Computed values

| formula | symmetry | system | method | remark | defect formation energy [eV] |
|---|---|---|---|---|---|
| ZrTi2SSe5 | P3m1, #156 | neutral antisite sulfur on the selenium sublattice (site 4 of 5), 36-atom cell, from the pure elements | DFT (LDA) | doubtful: it includes the strain energy of another functional's geometry | -0.46 |
| Al2In3P5 | Cm, #8 | neutral aluminum monovacancy (site 1 of 2), 30-atom cell, from the pure elements | SevenNet-l3i5 (machine-learned potential) | - | 4.12 |
| NiCdO2 | R-3m, #166 | neutral oxygen monovacancy, 32-atom cell, from the pure elements | DFT-PBE | - | 2.56 |
| Ti3LiS6 | P-3m1, #164 | neutral lithium monovacancy, 40-atom cell, from the pure elements | PBE+D3(BJ) | - | 2.05 |
| Mo2Se3Te | Pmn21, #31 | neutral antisite selenium on the molybdenum sublattice (next to 6 Se), 24-atom cell, from the pure elements | DFT (LDA) | doubtful: it includes the strain energy of another functional's geometry | 4.92 |
| TiSi2O6 | C222, #21 | neutral oxygen monovacancy (next to 2 Si), 36-atom cell, from the pure elements | vdW-DF-cx | doubtful: it includes the strain energy of another functional's geometry | 5.48 |
| Al2Ga3InSb6 | P3m1, #156 | neutral aluminum monovacancy (site 1 of 2), 36-atom cell, from the pure elements | r2SCAN+D3(BJ) | doubtful: it includes the strain energy of another functional's geometry | 2.73 |
| GaBP2 | R3m, #160 | neutral phosphorus monovacancy (next to 3 B and 1 Ga), 28-atom cell, from the pure elements | PBEsol+D3 | doubtful: it includes the strain energy of another functional's geometry | 3.37 |
| tetragonal tungsten trioxide | P4/ncc, #130 | neutral oxygen monovacancy (next to 1 W), 32-atom cell, W-rich | r2SCAN+rVV10 | - | 0.80 |
| zirconium diselenide | Pca21, #29 | neutral selenium monovacancy (3-fold site), 24-atom cell, Se-rich | PET-OMAD-S+D3(BJ) (machine-learned potential) | - | 3.03 |
| ZnMgSi2N4 | P21, #4 | neutral nitrogen monovacancy (site 1 of 4), 32-atom cell, from the pure elements | SevenNet-l3i5 (machine-learned potential) | - | 5.45 |
| Ga3InO6 | Cm, #8 | neutral oxygen monovacancy (site 5 of 6), 30-atom cell, from the pure elements | MACE-MPA-0 (machine-learned potential) | - | 4.55 |
| Bi4SeTe5 | - | neutral Te vacancy (site 1 of 3) in a sheet, 20-atom cell, from the pure elements | DFT-PBE | doubtful: it includes the strain energy of another functional's geometry | 1.47 |
| Ti2HfN3 | I4/mmm, #139 | neutral nitrogen monovacancy (next to 4 Hf and 2 Ti), 30-atom cell, from the pure elements | DFT-r2SCAN | - | 3.75 |
| WMo2ReSe8 | Pmm2 | neutral Se vacancy (next to 1 Mo and 2 W), 24-atom cell, from the pure elements | PBE+D3(BJ) | - | 3.14 |
| zinc-blende gallium phosphide | - | neutral antisite gallium on the phosphorus sublattice, 32-atom cell, Ga-rich | PET-OMat-S+D3(BJ) (machine-learned potential) | - | 1.82 |
| ZrHfC2 | R-3m, #166 | neutral oxygen in an interstitial position, 28-atom cell, from the pure elements | DFT-PBEsol | - | 0.70 |
| rhombohedral GeSe | R3m | neutral Ge-on-Se antisite, 32-atom cell, Ge-rich | DFT (LDA) | - | 1.28 |
| Y2TaNbO8 | C2 | neutral O interstitial, 24-atom cell, from the pure elements | DFT-PBEsol | - | 1.33 |
| GeSi3 | P-4m2, #115 | neutral antisite germanium on the silicon sublattice (next to 4 Si), 32-atom cell, Ge-rich | DFT-PBE | doubtful: it includes the strain energy of another functional's geometry | 0.11 |
| ZrHfCN | P4/mmm | neutral C vacancy, 32-atom cell, from the pure elements | DFT-PBE | doubtful: it includes the strain energy of another functional's geometry | 1.60 |
| tetragonal strontium titanate | - | neutral titanium monovacancy, 30-atom cell, from the pure elements | DFT-PBE | - | 14.60 |
| LaSi2NbO8 | I-4m2 | neutral Si vacancy (site 2 of 2), 36-atom cell, from the pure elements | PET-OMat-S+D3(BJ) (machine-learned potential) | - | 9.53 |
| barium iron niobate | P4/mmm, #123 | neutral oxygen monovacancy (next to 2 Nb), 30-atom cell, from the pure elements | DFT-r2SCAN | not the ground state; doubtful: it includes the strain energy of another functional's geometry | 5.98 |
| In3PAs2 | P3m1, #156 | neutral indium monovacancy (next to 1 As and 3 P), 24-atom cell, from the pure elements | SevenNet-l3i5+D3(BJ) (machine-learned potential) | - | 2.49 |
| Zn3MgO4 | Pm, #6 | neutral zinc monovacancy (site 3 of 3), 32-atom cell, from the pure elements | PBEsol+D3(BJ) | doubtful: it includes the strain energy of another functional's geometry | 6.51 |
| BiMg2Sb3O12 | Cmm2, #35 | neutral magnesium monovacancy (site 1 of 2), 36-atom cell, from the pure elements | DFT-r2SCAN | - | 10.69 |
| GaCuI4 | I-4, #82 | neutral antisite gallium on the copper sublattice, 30-atom cell, from the pure elements | PET-OMat-S+D3(BJ) (machine-learned potential) | - | 0.32 |
| TaNbP2 | Cm | neutral Ta interstitial, 36-atom cell, from the pure elements | r2SCAN+SOC | doubtful: it includes the strain energy of another functional's geometry | 6.25 |
| InGaAsSb | R3m | neutral Sb interstitial, 28-atom cell, from the pure elements | PET-MAD-S 1.6 (machine-learned potential) | - | 2.29 |
| tungsten mononitride | P3m1, #156 | neutral hydrogen in an interstitial position, 36-atom cell, N-rich | DFT (LDA) | doubtful: it includes the strain energy of another functional's geometry | -0.56 |
| Al3AsSb2 | P-4m2 | neutral As vacancy, 24-atom cell, from the pure elements | RPBE | doubtful: it includes the strain energy of another functional's geometry | 3.27 |